Simulation summary

* baddeleyite-type HfO₂, complex of titanium substituting for hafnium and the nitrogen interstitial, spin-polarized, total moment 0 μB at charge state -1 and 1 μB at charge state -2, not the lowest-energy structure but a metastable one at charge state -1: DFT (r2SCAN) (remark: one charge is never the lowest (negative U); such energies were too low in their lab check) vertical emission energy for recombination of a conduction band electron with the defect in charge state -1 0.19 eV, vertical electron photoionization energy of the defect in charge state -2 1.86 eV